DFT results

| Formula | Case | Functional | Remark | Result |
|---|---|---|---|---|
| Zn-doped Ge (Fd-3m, 3.12 at.% substitutional Zn, 1.4×10²¹ cm⁻³) | neutral dopants in a periodic supercell, undoped r2SCAN lattice parameters, without SOC, CBM taken at L | HSE06 on r2SCAN geometries | not checked against measurements | energy of the conduction valley at Γ relative to the band edge (undoped host) -0.047 eV; change on doping in the energy of the conduction valley at Γ relative to the band edge 0.041 eV; energy of the conduction valley at 0.81 of the way from Γ to X relative to the band edge (undoped host) 0.323 eV; change on doping in the energy of the conduction valley at 0.81 of the way from Γ to X relative to the band edge -0.029 eV |
| GaAlAs2 (P-4m2) doped with carbon to 6.8×10²⁰ cm⁻³ (6.25% of the aluminum sites) | ordered alloy, neutral dopants in a periodic supercell, undoped r2SCAN lattice parameters, without SOC | LAK on r2SCAN geometries | not checked against measurements | energy of the conduction valley at Γ relative to the band edge (undoped host) 0.143 eV; change on doping in the energy of the conduction valley at Γ relative to the band edge 0.150 eV; energy of the conduction valley at 0.94 of the way from Γ to M relative to the band edge (undoped host) 0.248 eV; change on doping in the energy of the conduction valley at 0.94 of the way from Γ to M relative to the band edge 0.050 eV |